low-density non-crystalline InGaZnO4 (mass density 5.53 g/cm³), H atom (neighbours In at 1.81 Å (which has 4 O), In at 2.08 Å (4 O); nearest O at 2.61 and 2.72 Å) at an O vacancy holding one H (charge +1; as H on metal; the missing O was bonded to 2 In and 1 Zn; nearest metals In at 1.9 Å, In at 2.0 Å, In at 3.2 Å, Zn at 3.4 Å and In at 3.4 Å) | HSE06 on r2SCAN geometries (remark: such values missed their lab check, which had only other elements; a learned potential made the glass; includes a lasting rearrangement of the glass) | quadrupole coupling C_Q of ²H 0.062 MHz | field-gradient asymmetry η 0.18